Simulation summary

formula & symmetry & case & functional & result \\
\hline
TaMoS4 & Pmmn & - & rVV10 & wavenumber of the lowest-lying optical phonon at the Brillouin zone centre (negative if imaginary) 21.76 cm-1 \\
C12H10CuN12 & P-1 & - & mTASK & net magnetization 0.03 μB per atom \\
FeTiN & P4/nmm & - & SCAN & net magnetization 0.86 μB per atom \\
Mn6CAs2 & P-31m & P = 10 GPa & DFT-PBEsol & V/N 11.2 Å3/atom \\
iodine & I4/mmm & - & rVV10 & density of states within about 0.2 eV of the Fermi energy 0.513 states/eV per atom \\
CdAgCuSiSe2Te2 & P1 & using the CuAgCdGeSe2Te2 cell parameters & DFT-HSE06 & calculated minimum direct band gap 1.136 eV \\
Al4AsSb3 & Amm2 & - & DFT-PBEsol & ΔE vs. I-42m order 12.89 meV per atom \\
CuPtSr2 & P6_3/mmc & (0001) plane strained biaxially by +1.5% & CHGNet 0.3.0 (machine-learned potential) & strain energy 3.161 meV per atom; average in-plane stress (tensile positive) 1.026 GPa \\